Simulation summary

With PET-MAD, harmonic (on a structure that the potential relaxed and DFT didn't), we obtain for tetragonal Ti2NbMo2 in I4/mmm, No. 139 a lowest zone-center optical phonon frequency (MLIP, imaginary shown as negative) of 106 cm⁻¹, a maximum phonon frequency at Γ from a machine-learned interatomic potential (no NAC) of 262 cm⁻¹, a phonon ω_min over cell-doubling q (ML potential, < 0 if imaginary) of 45 cm⁻¹, a wavenumber of the largest imaginary mode from a machine-learned force field (written as negative, 0 if absent) of 0 cm⁻¹, an upper limit of the phonon spectrum predicted by an ML potential of 263 cm⁻¹ and an average phonon frequency from a machine-learning interatomic potential of 182 cm⁻¹.

Calculations on monoclinic BeICl in C2/c, No. 15 with rev-vdW-DF2 yield an E_f of -1.1 eV per atom.

With r2SCAN meta-GGA, we obtain for triclinic K3LuSi2O6(OH)2 in P-1, No. 2 an orientationally averaged coefficient of linear thermal expansion αL at 300 K from fully quasiharmonic r²SCAN calculations of 16.3 ppm/°C, a proportion of the positive part of the thermal expansion coefficient α at 300 K cancelled by phonons with Grüneisen parameter γ < 0, from the r2SCAN functional of 2 % and a mean linear CTE mismatch with 17 × 10⁻⁶/K at 300 K (r2SCAN) of 2.2 ppm/°C.

Calculations on 8H-ZnS with r2SCAN meta-GGA yield a density ρ of 4.13 g/cm³, a formation energy with respect to competing phases of -599 meV per atom and a cohesive energy Ec of 3.19 eV per atom. When ZnS (phase not stated) is measured, the cohesive energy is 3.18 eV per atom (heats of formation). When ZnS (wurtzite, P63mc) is measured, the density is 4.1 g/cm³ (300 K).